DFT results

ordered Sr0.5Ca0.5Cd2Sb2 (P-3m1, #164) by PET-MAD-S 1.6 (machine-learned potential) (remark: doubtful: the cell and its end members may not have kept one structure) -> SrCd2Sb2–CaCd2Sb2 mixing energy (P-3m1 endmembers as reference) 0.923 meV atom⁻¹